First-principles data

Compound, Space group, Method, Result
Cs₂Mn₂O₉Se₂, No. 160, r2SCAN+U, ρ 4.63 g/cm3
Cr₃Cs₂Se₄, No. 42, DFT (PBE), ρ 4.42 g/cm3; atomisation energy per atom 3.38 eV per atom
Re₃MoO₈, No. 1, DFT (r2SCAN), ρ 9.99 g/cm3; atomisation energy per atom 5.95 eV per atom; total DOS at the Fermi energy 0.384 per eV per atom
Bi₂RbF₇, No. 1, DFT (r2SCAN), ρ 5.94 g/cm3; atomisation energy per atom 3.84 eV per atom